Computed values

La₂Fe₂Ga (space group Immm) was studied in r²SCAN, where its atomic volume equals 22 Å³/atom.
Tl₃Sc₂UTe₆ (space group C2/m) was studied in r2SCAN+rVV10, where its atomic volume equals 33 Å³/atom.
Y6NiSe3S2 (space group C2/m) was studied in r²SCAN, where its atomic volume equals 23 Å³/atom.
Within r²SCAN, Ba2DyCu3O7 (space group Pmmm) is found to have an atomic volume of 13 Å³/atom.
K2PbCeBr8 (space group P2/m) was studied in r2SCAN+rVV10, where its atomic volume equals 38 Å³/atom.
Rb₂Ag₂HfSe₄ (space group C222) was studied in r2SCAN+rVV10, where its atomic volume equals 29 Å³/atom.
Within r²SCAN, La₂RhCu₃Sb₄ (space group P4̄m2) is found to have an atomic volume of 22 Å³/atom.
Within r2SCAN+rVV10, BaPbSiS₄ (space group P2₁/m) is found to have an atomic volume of 25 Å³/atom.
Within r²SCAN, Ta₃V₈In (space group P3m1) is found to have an atomic volume of 15 Å³/atom.
La₇S (space group Cmcm) was studied in r²SCAN, where its atomic volume equals 35 Å³/atom.
Ti4PdCu (space group P4/mmm) was studied in r²SCAN, where its atomic volume equals 16 Å³/atom.
Sc₅TiZn₆ (space group Cmmm) was studied in r²SCAN, where its atomic volume equals 18 Å³/atom.